We ran r²SCAN+rVV10//rev-vdW-DF2 on the surface dissociation step CH3OH* + * → CH3O* + H* on Hf/N-terminated HfN(100) (remark: the same calculation in rev-vdW-DF2 missed its lab check) and found that its activation barrier from the adsorbed reactant is 0.32 eV and its energy of the transition state relative to the gas-phase reactant is -0.71 eV.
When the reaction MoF5* → MoF4* + F* on Mo(110) precovered with 14.3 Zn per nm² (1.12 nm² cell) is calculated with r²SCAN+rVV10//rev-vdW-DF2 (remark: the same calculation in rev-vdW-DF2 missed its lab check on clean surfaces' barriers; the barrier may be too high, as the path starts above the reactants' lowest state), the activation barrier from the adsorbed reactant is 0.47 eV, the energy of the transition state relative to the gas-phase reactant is -1.51 eV and the energy of the transition state less that on the clean surface, both relative to the gas is 2.93 eV.
We ran RPBE//rev-vdW-DF2 on the reaction AlH2(acac)* → AlH2* + acac* on Pt(111) (acac: acetylacetonate) (remark: the path may rise further; only an estimate, as no saddle converged; further bonds break past the saddle; the reactant is unbound in this method, so this means little) and found that its activation barrier from the adsorbed reactant is 0.17 eV.
We ran RPBE//rev-vdW-DF2 on N2H4* → NH2NH* + H* on Rh(211) at a MeCp precoverage of 1.7 nm⁻² (1.78 nm² cell) (remark: the layer has a lower arrangement that the search missed) and found that its activation barrier from the adsorbed reactant is 0.81 eV and its reverse activation barrier from the separately adsorbed products is 1.24 eV.
When the reaction Ru(C6H6)(chd)* → Ru(cyclo[CH2CHCHCHCHCH])(C6H6)* + H* on Al-terminated RuAl(100) precovered with 22.3 Ru per nm² (1.61 nm² cell, chd: 1,3-cyclohexadiene) is calculated with rev-vdW-DF2 (remark: this method missed its lab check on clean surfaces' barriers; the surface itself rearranges; an adsorbate's ring lies on the surface, and has nearly left its metal; it may split as it lands; the barrier may be far too high, as the path may not begin at the reactant's lowest pose; the saddle has no imaginary mode on a rigid slab; the program warned about an electronic state; the search may have missed a lower arrangement of the layer; DFT didn't follow the whole path), the activation barrier from the adsorbed reactant is 1.44 eV.
When the reaction HCN* → CN* + H* on Ir(100) is calculated with rev-vdW-DF2 (remark: this method missed its lab check), the activation barrier from the adsorbed reactant is 0.71 eV and the energy of the transition state relative to the gas-phase reactant is -1.57 eV.
We ran r²SCAN+rVV10//rev-vdW-DF2 on the CH3CH(CH2)CH3 ligand dissociation Al(CH3CH(CH2)CH3)3* → Al(CH3CH(CH2)CH3)2* + CH3CH(CH2)CH3* on the Al/Ni-terminated (110) surface of NiAl at a CH2CHCH2 precoverage of 1.8 nm⁻² (1.64 nm² cell) (remark: the same calculation in rev-vdW-DF2 missed its lab check on clean surfaces' barriers; the barrier may be too high, as the path starts above the reactants' lowest state; the saddle has no imaginary mode on a rigid slab; the layer rearranges into a higher form than its reference, and a lower one may exist) and found that its activation barrier from the adsorbed reactant is 0.44 eV.
When the reaction HiPr-amd* → iPr-amd* + H* on Al/Cu-terminated θ-CuAl2(101) (HiPr-amd: N,N'-diisopropylacetamidine, iPr-amd: N,N'-diisopropylacetamidinate) is calculated with rev-vdW-DF2 (remark: this method missed its lab check), the activation barrier from the adsorbed reactant is 0.77 eV and the energy of the transition state relative to the gas-phase reactant is -0.67 eV.
We ran rev-vdW-DF2 on the reaction Co(acac)3* → Co(CH3C(O)CHC(CH2)O)(acac)2* + H* on Si-terminated CoSi2(111) precovered with 2.0 N(CH3)2 per nm² (1.49 nm² cell, acac: acetylacetonate) (remark: this method missed its lab check on clean surfaces' barriers) and found that its activation barrier from the adsorbed reactant is 1.38 eV and its energy of the transition state relative to the gas-phase reactant is 0.41 eV.
When the reaction Ru(cymene)(chd)* → Ru(chd)* + cymene* on Ru(0001) precovered with 5.0 H per nm² (1.59 nm² cell, chd: 1,3-cyclohexadiene, cymene: p-cymene) is calculated with RPBE//rev-vdW-DF2 (remark: the search may have missed a lower arrangement of the layer; DFT didn't follow the whole path; the reactant is unbound in this method, so this means little), the activation barrier from the adsorbed reactant is 1.02 eV.
We ran optB88-vdW//rev-vdW-DF2 on the reaction SiF3I* → SiF2I* + F* on Ni/Si-terminated NiSi(010) (axes b < a < c) (remark: the same calculation in rev-vdW-DF2 missed its lab check; the path may rise further; only an estimate, as no saddle converged) and found that its activation barrier from the adsorbed reactant is 0.27 eV and its energy of the transition state relative to the gas-phase reactant is -0.20 eV.
We ran r²SCAN+rVV10//rev-vdW-DF2 on the bond scission of adsorbed SiHC(CH3)(NCH3)2 that gives SiC(CH3)(NCH3)2* and H* on nickel (111) (remark: the same calculation in rev-vdW-DF2 missed its lab check; the saddle is mainly another motion than the bond's breaking; further bonds break past the saddle; the top lies below the separated reactants or products) and found that its activation barrier from the adsorbed reactant is 0.07 eV.
We ran r²SCAN+rVV10//rev-vdW-DF2 on the reaction Ti(C6H6)2* → Ti(cyclo[CCHCHCHCHCH])(C6H6)* + H* on Si-terminated C54-TiSi2(111) precovered with 3.9 N(CH3)2 per nm² (1.82 nm² cell) (remark: the same calculation in rev-vdW-DF2 missed its lab check on clean surfaces' barriers; the surface itself rearranges; the layer rearranges into a higher form than its reference, and a lower one may exist; the search may have missed a lower arrangement of the layer) and found that its activation barrier from the adsorbed reactant is 1.86 eV and its energy of the transition state relative to the gas-phase reactant is 1.27 eV.
When the reaction SiH2I2* → SiH2I* + I* on Si-terminated tetragonal MoSi2(112) precovered with 5.6 I per nm² (1.24 nm² cell) is calculated with optB88-vdW//rev-vdW-DF2 (remark: the same calculation in rev-vdW-DF2 missed its lab check on clean surfaces' barriers; the surface itself rearranges; the barrier may be far too high, as the path may not begin at the reactant's lowest pose; the layer rearranges into a higher form than its reference, and a lower one may exist; the search may have missed a lower arrangement of the layer), the activation barrier from the adsorbed reactant is 1.38 eV.
We ran optB88-vdW//rev-vdW-DF2 on the reaction HCl* → Cl* + H* on Ru/Si-terminated CsCl-type RuSi(110) precovered with 8.2 Cl per nm² (0.97 nm² cell) (remark: the same calculation in rev-vdW-DF2 missed its lab check on clean surfaces' barriers; the surface itself rearranges; the layer has a lower arrangement that the search missed; the layer rearranges into a higher form than its reference, and a lower one may exist; the search may have missed a lower arrangement of the layer) and found that its activation barrier from the adsorbed reactant is 0.59 eV.
We ran RPBE//rev-vdW-DF2 on the reaction SiH2Cl2* → SiHCl2* + H* on Si-terminated IrSi(011) (axes b < a < c) precovered with 4.4 PF3 per nm² (1.57 nm² cell) (remark: the reactant is unbound in this method, so this means little) and found that its activation barrier from the adsorbed reactant is 1.57 eV.